HISS predicts that GaAuSe2 (101) (I-42m) (film 10.3 angstroms in thickness) has an E_vac − E_VBM of 6.83 eV.

DFT (r2SCAN) predicts that Sn_Ti⁰ in a sheet of TiSnO3 (30 atoms/cell) has an E_vac − E_VBM of 5.80 eV.

DFT (r2SCAN) gives the (010) surface of BiIn3Se6 (P21/m) (8.3 Å film) an E_vac − E_VBM of 6.06 eV.

DFT (r2SCAN) gives BiHgBaNa (110) (F-43m) (film 14.1 angstroms in thickness) an E_vac − E_VBM of 3.43 eV.